First-principles data

When Tc2MnSr3O9 in C2/c is calculated with r2SCAN+U, the shear modulus is 72 GPa and the Young's modulus is 189 GPa.

We ran r2SCAN on Mn2Ni2SbAs in F-43m and found that its shear modulus is 50 GPa and its Young's modulus is 132 GPa.

We ran r2SCAN+rVV10 on Be4P2Te in I-4m2 and found that its shear modulus is 64 GPa and its Young's modulus is 153 GPa.

When KBi2 in C2/m is calculated with r2SCAN+rVV10, the shear modulus is 10 GPa and the Young's modulus is 25 GPa.

When V11MnN6 in Cm is calculated with r2SCAN, the shear modulus is 142 GPa and the Young's modulus is 361 GPa.

We ran r2SCAN on KSb in P21/c and found that its shear modulus is 8 GPa and its Young's modulus is 20 GPa.

When CsCuTe3Se in P212121 is calculated with r2SCAN+rVV10, the shear modulus is 10 GPa and the Young's modulus is 26 GPa.

When V3Al2SiO8 in Amm2 is calculated with r2SCAN+U, the shear modulus is 103 GPa and the Young's modulus is 264 GPa.

We ran r2SCAN on Fe7Nb4Zr2 in R-3m and found that its shear modulus is 83 GPa and its Young's modulus is 211 GPa.

When TaOs2 in I41/amd is calculated with r2SCAN, the shear modulus is 144 GPa and the Young's modulus is 376 GPa.

We ran r2SCAN on V5Ta4B8 in I4/m and found that its shear modulus is 205 GPa and its Young's modulus is 493 GPa.

When Pd21Mn11 in P4/mmm is calculated with r2SCAN, the shear modulus is 60 GPa and the Young's modulus is 158 GPa.

We ran r2SCAN on MnSrN2 in P21/c and found that its shear modulus is 27 GPa and its Young's modulus is 71 GPa.

We ran r2SCAN on ZrIBr in P31m and found that its shear modulus is 10 GPa and its Young's modulus is 25 GPa.

We ran r2SCAN on CuPN2 in I-42d and found that its shear modulus is 108 GPa and its Young's modulus is 279 GPa.

We ran r2SCAN on ZnCo2Si in P-6m2 and found that its shear modulus is 85 GPa and its Young's modulus is 219 GPa.

When Sr4Ru2TeO12 in C2/m is calculated with r2SCAN, the shear modulus is 54 GPa and the Young's modulus is 140 GPa.

When Cr2Mo4O9 in P-3c1 is calculated with r2SCAN+U, the shear modulus is 79 GPa and the Young's modulus is 211 GPa.

We ran r2SCAN on TaIrO4 in I41md and found that its shear modulus is 88 GPa and its Young's modulus is 236 GPa.

We ran r2SCAN on Y11Sb5O28 in Pm and found that its shear modulus is 87 GPa and its Young's modulus is 220 GPa.

When AuKO2 in Cmce is calculated with r2SCAN, the shear modulus is 23 GPa and the Young's modulus is 60 GPa.

We ran r2SCAN on Ti5Ta5N8 in P63/mmc and found that its shear modulus is 159 GPa and its Young's modulus is 405 GPa.

We ran r2SCAN on IrSr2O3 in Immm and found that its shear modulus is 68 GPa and its Young's modulus is 172 GPa.

When VMg2O3 in I4/mmm is calculated with r2SCAN+U, the shear modulus is 125 GPa and the Young's modulus is 303 GPa.

When HgLi2SiTe4 in I-42m is calculated with r2SCAN+rVV10, the shear modulus is 12 GPa and the Young's modulus is 32 GPa.

When Pd3Ni2 in P4/nmm is calculated with PBEsol, the shear modulus is 75 GPa and the Young's modulus is 202 GPa.

We ran r2SCAN+U on WFe2O6 in Cmc21 and found that its shear modulus is 28 GPa and its Young's modulus is 71 GPa.

We ran r2SCAN on VTiSb in P-3m1 and found that its shear modulus is 46 GPa and its Young's modulus is 120 GPa.

We ran r2SCAN+U on Be2Cu3O5 in P-4m2 and found that its shear modulus is 43 GPa and its Young's modulus is 120 GPa.

When VNa7O6 in P42/nnm is calculated with r2SCAN, the shear modulus is 19 GPa and the Young's modulus is 49 GPa.

When Cu3Mn5 in P4/mmm is calculated with r2SCAN, the shear modulus is 56 GPa and the Young's modulus is 140 GPa.

We ran r2SCAN+U on Cu3MnGa2Rh2O9 in P-6m2 and found that its shear modulus is 48 GPa and its Young's modulus is 133 GPa.